crystal & system & theory & remark & result \\
\hline
gaseous SbH2(SMe) & name: dihydrido(methanethiolato)antimony & G0W0@ωB97X-D3(BJ)//ωB97X-D3(BJ) & not checked against measurements & BE of occupied level 8 (levels counted from the highest, degeneracies grouped) 20.6 eV; BE of occupied level 9 (levels counted from the highest, degeneracies grouped) 24.2 eV \\
gaseous ZnCl(OSiH3) & name: chloro(siloxo)zinc & G0W0@ωB97X-D3(BJ)//ωB97X-D3(BJ) & not checked against measurements & BE of occupied level 8 (levels counted from the highest, degeneracies grouped) 18.7 eV; BE of occupied level 9 (levels counted from the highest, degeneracies grouped) 19.2 eV; BE of occupied level 10 (levels counted from the highest, degeneracies grouped) 25.0 eV; BE of occupied level 11 (levels counted from the highest, degeneracies grouped) 29.9 eV \\
gaseous TeCl(OMe) & name: chloro(methoxo)tellurium & G0W0@ωB97X-D3(BJ)//ωB97X-D3(BJ) & not checked against measurements & BE of occupied level 8 (levels counted from the highest, degeneracies grouped) 15.9 eV; BE of occupied level 9 (levels counted from the highest, degeneracies grouped) 19.8 eV; BE of occupied level 10 (levels counted from the highest, degeneracies grouped) 22.7 eV; BE of occupied level 11 (levels counted from the highest, degeneracies grouped) 25.2 eV; BE of occupied level 12 (levels counted from the highest, degeneracies grouped) 31.2 eV \\
gaseous GaMe3(NMe3) & name: trimethyl(trimethylamine)gallium & G0W0@ωB97X-D3(BJ)//ωB97X-D3(BJ) & not checked against measurements & BE of occupied level 8 (levels counted from the highest, degeneracies grouped) 16.8 eV; BE of occupied level 9 (levels counted from the highest, degeneracies grouped) 17.3 eV; BE of occupied level 10 (levels counted from the highest, degeneracies grouped) 20.6 eV; BE of occupied level 11 (levels counted from the highest, degeneracies grouped) 20.9 eV; BE of occupied level 12 (levels counted from the highest, degeneracies grouped) 21.4 eV; BE of occupied level 13 (levels counted from the highest, degeneracies grouped) 23.9 eV \\
gaseous InMe2Ph & name: dimethyl(phenyl)indium & G0W0@ωB97X-D3(BJ)//ωB97X-D3(BJ) & not checked against measurements & BE of occupied level 8 (levels counted from the highest, degeneracies grouped) 13.8 eV; BE of occupied level 9 (levels counted from the highest, degeneracies grouped) 14.2 eV; BE of occupied level 10 (levels counted from the highest, degeneracies grouped) 14.6 eV; BE of occupied level 11 (levels counted from the highest, degeneracies grouped) 15.2 eV; BE of occupied level 12 (levels counted from the highest, degeneracies grouped) 16.9 eV; BE of occupied level 13 (levels counted from the highest, degeneracies grouped) 19.1 eV \\
gaseous GaF2Cl & name: chlorodifluorogallium & G0W0@ωB97X-D3(BJ)//ωB97X-D3(BJ) & not checked against measurements & BE of occupied level 8 (levels counted from the highest, degeneracies grouped) 26.0 eV; BE of occupied level 9 (levels counted from the highest, degeneracies grouped) 28.9 eV; BE of occupied level 10 (levels counted from the highest, degeneracies grouped) 28.9 eV; BE of occupied level 11 (levels counted from the highest, degeneracies grouped) 36.5 eV \\
gaseous MgCp(OtBu) & name: (tert-butoxo)(cyclopentadienyl)magnesium & G0W0@ωB97X-D3(BJ)//ωB97X-D3(BJ) & not checked against measurements & BE of occupied level 8 (levels counted from the highest, degeneracies grouped) 13.7 eV; BE of occupied level 9 (levels counted from the highest, degeneracies grouped) 13.9 eV; BE of occupied level 10 (levels counted from the highest, degeneracies grouped) 14.9 eV; BE of occupied level 11 (levels counted from the highest, degeneracies grouped) 15.3 eV; BE of occupied level 12 (levels counted from the highest, degeneracies grouped) 17.7 eV; BE of occupied level 13 (levels counted from the highest, degeneracies grouped) 17.8 eV \\
gaseous Ga(NHMe)3 & name: tris(methylamido)gallium & G0W0@ωB97X-D3(BJ)//ωB97X-D3(BJ) & not checked against measurements & BE of occupied level 8 (levels counted from the highest, degeneracies grouped) 16.0 eV; BE of occupied level 9 (levels counted from the highest, degeneracies grouped) 16.5 eV; BE of occupied level 10 (levels counted from the highest, degeneracies grouped) 21.4 eV; BE of occupied level 11 (levels counted from the highest, degeneracies grouped) 25.2 eV; BE of occupied level 12 (levels counted from the highest, degeneracies grouped) 25.4 eV; BE of occupied level 13 (levels counted from the highest, degeneracies grouped) 26.8 eV \\